Simulation summary

Task: estimate the DFT-LDA result for Au<sub>2</sub>ScMg (Fm-3m).
Answer: density of states within about 0.2 eV of the Fermi energy 0.530 states/eV per atom and avg. Fermi velocity v<sub>F</sub> 7.051 10⁵ m/s

Task: estimate the HISS result for a (110)-oriented surface of Cr<sub>5</sub>V<sub>3</sub> (P4/mmm) (6.1 Å thin film).
Answer: density of states within about 0.2 eV of the Fermi energy 0.681 states/eV per atom

Task: estimate the r2SCAN+SOC result for a (110)-oriented surface of InZnAuSc (F-43m) (4.7 Å thin film) (remark: doubtful).
Answer: density of states within about 0.2 eV of the Fermi energy 0.627 states/eV per atom

Task: estimate the GGA-PBEsol result for a (10-10)-oriented surface of Au<sub>6</sub>SrSi (R-3m) (9.7 Å thin film) (remark: doubtful).
Answer: density of states within about 0.2 eV of the Fermi energy 0.334 states/eV per atom

Task: estimate the r2SCAN+SOC result for BiPtCe (F-43m).
Answer: density of states within about 0.2 eV of the Fermi energy 0.250 states/eV per atom, largest local magnetic moment (spin contribution) 0.910 Bohr magnetons and maximum absolute m<sub>orb</sub> over all atomic sites 0.205 Bohr magnetons

Q: What does GGA-PBEsol give for a (10-10)-oriented surface of VMoC<sub>2</sub> (P-3m1) (7.4 Å thin film)?
A: The density of states within about 0.2 eV of the Fermi energy is 0.669 states/eV per atom.

Q: What does r2SCAN meta-GGA give for a (110)-oriented surface of AlMoNbTi (P4mm) (9.2 Å thin film)?
A: The density of states within about 0.2 eV of the Fermi energy is 0.773 states/eV per atom.

Q: What does r2SCAN meta-GGA give for a (110)-oriented surface of AgPd<sub>5</sub>Sc<sub>4</sub> (P4/mmm) (7.0 Å thin film)?
A: The density of states within about 0.2 eV of the Fermi energy is 0.584 states/eV per atom.

Q: What does GGA-PBEsol give for Sr4Ca3 (I4/mmm)?
A: The density of states within about 0.2 eV of the Fermi energy is 1.341 states/eV per atom, the modulus of rigidity (Hill average) is 6.35 GPa, the aggregate Young's modulus Y (VRH) is 16.54 GPa, the elastic tensor component C<sub>11</sub> is 15.37 GPa, the elastic tensor component C<sub>12</sub> is 13.80 GPa and the elastic tensor component C<sub>13</sub> is 12.72 GPa.

Task: estimate the HSE06 hybrid DFT result for a (101)-oriented surface of Ni<sub>2</sub>PdPtFe<sub>2</sub> (P4/mmm) (10.2 Å thin film).
Answer: density of states within about 0.2 eV of the Fermi energy 0.412 states/eV per atom, spin polarization near the Fermi level -36.31 % and largest local magnetic moment (spin contribution) 3.522 Bohr magnetons

Q: What does GGA-PBEsol give for a (110)-oriented surface of Cu<sub>3</sub>Ag<sub>2</sub>Pt (Pmmm) (8.8 Å thin film)?
A: The density of states within about 0.2 eV of the Fermi energy is 0.385 states/eV per atom.

Task: estimate the HSEsol result for the (010) surface of Au2Ag3 (Fdd2) (10.5 Å film) (remark: doubtful: a label or description may not fit the structure that was computed).
Answer: density of states within about 0.2 eV of the Fermi energy 0.242 states/eV per atom

Q: What does DFT-LDA give for the (10-10) surface of IrGa2 (P-62m) (6.1 Å film) (remark: doubtful)?
A: The density of states within about 0.2 eV of the Fermi energy is 0.594 states/eV per atom.

Task: estimate the r2SCAN meta-GGA result for a (10-10)-oriented surface of Mn<sub>3</sub>LaGe<sub>2</sub> (P6<sub>3</sub>/mmc) (3.5 Å thin film).
Answer: density of states within about 0.2 eV of the Fermi energy 0.698 states/eV per atom, spin polarization near the Fermi level 0.25 % and largest local magnetic moment (spin contribution) 4.291 Bohr magnetons

Q: What does HSE06 hybrid DFT give for a (100)-oriented surface of TiSiSb (P4/nmm) (9.0 Å thin film) (remark: doubtful: the k-mesh, or the interpolation on it, may be too coarse)?
A: The density of states within about 0.2 eV of the Fermi energy is 0.531 states/eV per atom.

Q: What does GGA-PBEsol give for In<sub>3</sub>Pt<sub>2</sub>Y<sub>2</sub> (C2/m)?
A: The density of states within about 0.2 eV of the Fermi energy is 0.690 states/eV per atom, the modulus of rigidity (Hill average) is 33.43 GPa, the aggregate Young's modulus Y (VRH) is 90.38 GPa, the Poisson's ratio (Hill) is 0.352, the isotropic aggregate V<sub>P</sub> is 3.816 km/s and the polycrystalline transverse sound velocity is 1.825 km/s.

Q: What does GGA-PBEsol give for a (100)-oriented surface of lanthanum monogermanide (Cmcm) (4.5 Å thin film)?
A: The density of states within about 0.2 eV of the Fermi energy is 0.616 states/eV per atom.

Q: What does rVV10 give for a 2D slab of Ni<sub>2</sub>TaTe<sub>2</sub> (Pnma) (1L)?
A: The density of states within about 0.2 eV of the Fermi energy is 0.527 states/eV per atom.

Q: What does r2SCAN+SOC give for a (10-10)-oriented surface of Zn<sub>2</sub>AgAu<sub>2</sub>Sr (P-3m1) (15.4 Å thin film)?
A: The density of states within about 0.2 eV of the Fermi energy is 0.345 states/eV per atom.

Q: What does r2SCAN meta-GGA give for the (100) surface of Y3PSb2 (I4/mmm) (6.3 Å film) (remark: doubtful: the average over energy may be far from the value at the Fermi level itself, and can even change the other way)?
A: The density of states within about 0.2 eV of the Fermi energy is 0.400 states/eV per atom.

Task: estimate the WC result for NiCu5Al4 (Cm).
Answer: density of states within about 0.2 eV of the Fermi energy 0.288 states/eV per atom

Q: What does GGA-PBEsol give for a (100)-oriented surface of Al<sub>5</sub>Ni<sub>4</sub>Co (C2/m) (11.7 Å thin film)?
A: The density of states within about 0.2 eV of the Fermi energy is 0.528 states/eV per atom.

Q: What does HSEsol give for the (100) surface of SrRhGa3 (I4mm) (10.8 Å film)?
A: The density of states within about 0.2 eV of the Fermi energy is 0.411 states/eV per atom.

Q: What does HISS give for a (0001)-oriented surface of AuPt<sub>3</sub>Sb<sub>8</sub> (R-3) (11.3 Å thin film)?
A: The density of states within about 0.2 eV of the Fermi energy is 0.354 states/eV per atom.

Task: estimate the SOGGA result for a (100)-oriented film of CuNiLaSi<sub>2</sub> (roughly 8 angstroms thick, using the ordered phase's crystallographic axes, outermost copper atoms replaced by zinc).
Answer: density of states within about 0.2 eV of the Fermi energy 0.524 states/eV per atom

Q: What does SG4 give for the (100) surface of HfTi2Ga2 (P4/mbm) (14.4 Å film)?
A: The density of states within about 0.2 eV of the Fermi energy is 1.167 states/eV per atom.

Task: estimate the r2SCAN meta-GGA result for MgIn2 (Cm).
Answer: density of states within about 0.2 eV of the Fermi energy 0.413 states/eV per atom

Q: What does DFT-LDA give for a (100)-oriented surface of Ga<sub>2</sub>ZnCuLa (I-4m2) (8.5 Å thin film)?
A: The density of states within about 0.2 eV of the Fermi energy is 0.657 states/eV per atom.

Q: What does HSE06 hybrid DFT give for the (110) surface of MgY2Ag (P4/mmm) (10.4 Å film)?
A: The density of states within about 0.2 eV of the Fermi energy is 0.804 states/eV per atom.

Q: What does GGA-PBEsol give for a (11-20)-oriented surface of GaNiLa (P6<sub>3</sub>/mmc) (4.3 Å thin film)?
A: The density of states within about 0.2 eV of the Fermi energy is 0.970 states/eV per atom.

Task: estimate the DFT-LDA result for the (110) surface of AgZn4 (I4/m) (8.7 Å film) (remark: doubtful).
Answer: density of states within about 0.2 eV of the Fermi energy 0.280 states/eV per atom

Task: estimate the r2SCAN+D3(BJ)-ATM result for a (100)-oriented surface of Sc<sub>5</sub>SiTe<sub>4</sub> (I4/m) (18.2 Å thin film).
Answer: density of states within about 0.2 eV of the Fermi energy 0.522 states/eV per atom